Calculated properties

According to r²SCAN, BaSrPb2Sn2 (P2/m) has a bulk modulus of 35 GPa.

According to GGA-PBEsol, monoclinic MnPtSi2 (P2_1/m) has a bulk modulus of 198 GPa.

At the r²SCAN+rVV10 level, BaCu2S2 (P-3m1) shows a bulk modulus of 74 GPa.

According to r²SCAN+rVV10, MgMn2Te3 (P4/nmm) has a bulk modulus of 24 GPa.